* a-SiO$_{2}$ with a surface OH coverage of 4.1 per nm², bis(cyclopentadienyl)cobalt adsorbed on a full inhibitor layer of bis(dimethylamino)dimethylsilane (bound by SiMe2(NMe2)2 + H* → SiC4H12N* + C2H7N; 2.1 per nm²), in-plane cell area 1.45 nm²: transition-state theory on r²SCAN+rVV10 (remark: not checked against measurements; one patch of a glass that a learned potential made; the slab has a lower form; with estimated vibrations) E$_{a}$(molecular desorption, 250 °C) in the Arrhenius rate law 0.61 eV, log10 of the prefactor of molecular desorption in s⁻¹ at 250 °C 16.2, log10 of the molecular desorption rate constant in s⁻¹ at 150 °C 8.9, log10 of the molecular desorption rate constant in s⁻¹ at 250 °C 10.3, log10 of the molecular desorption rate constant in s⁻¹ at 350 °C 11.3